DFT results

When the reaction Mo(CO)6 → Mo(CO)5* + CO at a full inhibitor layer of trimethoxy(phenyl)silane (bound by SiPh(OMe)3 + H* → SiC8H11O2* + CH4O; 2.1 per nm²) on a-SiO₂ with a surface OH coverage of 4.1 per nm² (1.45 nm² cell, gas at 10 Pa) is calculated with transition-state theory on rev-vdW-DF2//r2SCAN+rVV10 (remark: not checked against measurements; from a constrained structure, not a true saddle; one patch of a glass that a learned potential made; the slab has a lower form; with estimated vibrations), the log10 of the net rate per site in s⁻¹, ignoring competing reactions (150 °C) is -19.8, the log10 of the net rate per site in s⁻¹, ignoring competing reactions (250 °C) is -16.1 and the log10 of the net rate per site in s⁻¹, ignoring competing reactions (350 °C) is -13.6.

When N on O's site in amorphous InGaZnO4 (cooled at 3 K/ps) (mean over sites) is calculated with HSE06 (remark: a learned potential made the glass; not checked against measurements, and a related check on crystals missed), the transition level above valence band (+1/-1) is 1.65 eV.

When the etch step CHF3(g) → CHF2 (on 1 Hf and 1 O) + F (on 2 Hf) (CHF3 breaking its C-F bond) on clean (001) facet of m-HfO₂ (1.06 nm² cell) is calculated with r2SCAN+rVV10 (remark: not checked against measurements; the surface is metastable, as it has a lower form), the adsorption energy before reaction (negative if bound) is -0.69 eV and the reaction energy (from the separated reactants to the product) is -3.31 eV.

When the surface reaction CHCHCHCHCHO(ads) + O(ads) → CHCHCHCCHO(ads) + OH(ads) on Ir(111) is calculated with optB88-vdW//rev-vdW-DF2 (remark: the same calculation in rev-vdW-DF2 missed its lab check), the activation barrier from the separately adsorbed reactants is 1.21 eV.

We ran harmonic transition-state theory on optB88-vdW//rev-vdW-DF2 on the reaction CCHCHCHC* → CHCHC* + CHC* on Al-terminated Al3Ti(110) (remark: the same calculation in rev-vdW-DF2 missed its lab check on barriers) and found that its log10 of the forward rate constant in s⁻¹ (200 °C) is 1.4, its log10 of the forward rate constant in s⁻¹ (300 °C) is 3.4, its log10 of the forward rate constant in s⁻¹ (400 °C) is 4.9 and its log10 of the backward rate constant in s⁻¹ (300 °C, per site at unit coverages) is 5.4.

When the surface reaction CH₂C(C)C(CH₂)CH₂(ads) + O(ads) → CH₂C(C)C(CH)CH₂(ads) + OH(ads) on Ru(10-15) is calculated with harmonic transition-state theory on optB88-vdW//rev-vdW-DF2 (remark: the same calculation in rev-vdW-DF2 missed its lab check on barriers), the log10 of the forward rate constant in s⁻¹ (200 °C, per site at unit coverages) is -5.0, the log10 of the forward rate constant in s⁻¹ (300 °C, per site at unit coverages) is -1.9, the log10 of the forward rate constant in s⁻¹ (400 °C, per site at unit coverages) is 0.3 and the log10 of the backward rate constant in s⁻¹ (300 °C, per site at unit coverages) is -0.6.

We ran r2SCAN ΔSCF on r2SCAN+rVV10 geometries on a surface Al atom (bonded to 3 N, and to C of the adsorbate; 0.2 Å above the adsorbate-free surface's top heavy atom) beside reacted SiMe4 (split into C3H9Si (on Al and N) and CH3 (on Al)) on clean (10-10)-oriented AlN surface (coverage 1.08 per nm²) (remark: its lab check passed, but had no case like this; other products may be lower) and found that its core-level Al 2p3/2 binding-energy shift (relative to the substrate's own line) is 0.32 eV, its initial-state part of the Al 2p3/2 shift (relative to the substrate's own line) is 0.18 eV and its final-state (screening) part of the Al 2p3/2 shift (relative to the substrate's own line) is 0.14 eV.

We ran RPBE on diffusion of the Mo self-interstitial along the coincidence interface of tetragonal MoSi2(110) with N-terminated WC-type TaN(0001) (matched at 4:9 surface cells, rotated by 0.1°, TaN strained by 2.8% and 2.5%) (remark: the same calculation in r2SCAN missed its lab check; an idealized interface; not relaxed in its magnetic state) and found that its segregation energy from the same defect in bulk MoSi2 (negative if bound) is -7.88 eV.

We ran PBEsol on HSE06 geometries on an O vacancy with 2 N in place of 2 O beside it (charge 0; 1.1 Å into the amorphous InGaZn4O7 from the interface; nearest its centre are Zn at 1.2 Å, N at 1.6 Å and N at 1.9 Å) in a stack of a-HfO₂/a-InGaZn₄O₇ stack (remark: atoms' shifts narrowly missed their lab check; one small model of the interface; includes a wider rearrangement of the stack) and found that its initial-state O 1s binding-energy shift caused by the defect (one atom 2.9 Å from the defect's centre) is -0.12 eV, its initial-state Zn 2p binding-energy shift caused by the defect (one atom 3.0 Å from the defect's centre, the lower in value of 2 sorts there) is -0.18 eV, its initial-state Zn 2p binding-energy shift caused by the defect (one atom 3.0 Å from the defect's centre, the higher in value of 2 sorts there) is -0.02 eV, its initial-state O 1s binding-energy shift caused by the defect (one atom 3.0 Å from the defect's centre) is -0.74 eV, its initial-state Zn 2p binding-energy shift caused by the defect (one atom 3.3 Å from the defect's centre) is 0.33 eV and its initial-state Zn 2p binding-energy shift caused by the defect (one atom 3.4 Å from the defect's centre) is -0.25 eV.

When substitutional Ir on the Si site (Ir_Si) in β-carborundum (charge +1, no free-carrier scattering, 1e20 defects/cm³, 300 K, relaxation-time approximation) is calculated with r2SCAN + T-matrix and Boltzmann transport (remark: this method missed its lab check on dopants that give free carriers; the defect's scattering is probably a little low), the phonon frequency (below which 50% of the heat is carried) is 6.3 THz and the phonon mean free path (below which 50% of the heat is carried) is 90 nm.

We ran HSE06-D3(BJ)//r2SCAN+rVV10 with a ωB97M-V cluster correction on the reaction SiHCl3(g) → SiHCl2* + Cl* (dissociative adsorption) at the two atoms of one dimer (bare Si and bare Si) on otherwise H-terminated Si(001)-(2×1) (2.36 nm² cell) (remark: not checked against measurements) and found that its adsorption energy before reaction (negative if bound) is -0.50 eV and its reaction energy (from the separated reactants to the product) is -2.54 eV.

When a t-ZrO₂ (101) slab in vacuum (P42/nmc, 8 cation layers) (indexed on a 3.6 × 3.6 × 5.2 Å cell, with 4 × (O replaced by 2 F) on each face per 45 Å² cell) is calculated with r2SCAN+rVV10 (remark: not checked against measurements; it may have no barrier to the lower form; only metastable; the k-mesh can miss a band edge), the electron affinity (from the bulk band edge, face with the higher vacuum level) is 4.67 eV and the electron affinity (from the bulk band edge, face with the lower vacuum level) is 4.64 eV.

When an oxygen–germanium divacancy (V_O–V_Ge) in rutile germanium(IV) oxide (in its lowest form at each charge) is calculated with HSE06 (remark: not checked against measurements), the change in formation energy at a hydrostatic volume change of -1.5% (charge -2, Fermi level at the valence band top) is 147 meV, the change in formation energy at a hydrostatic volume change of +1.5% (charge -2, Fermi level at the valence band top) is -170 meV, the change in formation energy at -2% biaxial strain in the (001) plane (charge -2, Fermi level at the valence band top) is 362 meV, the change in formation energy at +2% biaxial strain in the (001) plane (charge -2, Fermi level at the valence band top) is -480 meV, the change in formation energy at -1% strain under uniaxial stress along [100] in the most favourable orientation (charge -2, Fermi level at the valence band top) is 67 meV and the change in formation energy at +1% strain under uniaxial stress along [100] in the most favourable orientation (charge -2, Fermi level at the valence band top) is -53 meV.

We ran HSE06-D3(BJ) on the band of the scissor of NH2 bonded to Si (2 modes per cell) at the reacting site before the step N-H* + SiMe3Cl → N-SiMe2Cl* + CH4 on β-Si₃N₄(0001) with NH₂ and NH coverages of 6.0 and 6.0 nm⁻² (1.5 nm² cell) (remark: such values missed their lab check in r2SCAN+rVV10) and found that its harmonic wavenumber (intensity-weighted mean) is 1535 cm-1.

When an inhibitor layer of tris(dimethylamino)(methyl)silane (bound by SiMe(NMe2)3 → SiC5H15N2* + C2H6N*) on bare Mo(110) surface (1.54 nm² cell) is calculated with optB88-vdW//r2SCAN+rVV10 (remark: r2SCAN+rVV10 missed its lab check on layers' densities and losses), the saturation coverage (until sites run out or further molecules gain over 1.7 eV less than the first) is 1.3 molecules per nm².

When an H atom (neighbours Zn at 1.58 Å (which has 3 O), In at 2.14 Å (5 O); nearest O at 2.38 and 2.67 Å) at an O vacancy holding one H (charge -1; as H on metal; the missing O was bonded to 1 In and 2 Zn; nearest metals Zn at 1.6 Å, Zn at 1.9 Å, In at 2.0 Å, Zn at 3.0 Å and Zn at 3.1 Å) in amorphous indium gallium zinc oxide with an atomic ratio of In:Ga:Zn = 1:1:2 is calculated with HSE06 on r2SCAN geometries (remark: such values missed their lab check, which had only other elements; a learned potential made the glass; it may ionize in a larger cell; metals trap two of the electrons, and in HSE06 such forms are almost never as stable as charge +1), the quadrupole coupling C_Q of ²H is 0.076 MHz and the field-gradient asymmetry η is 0.07.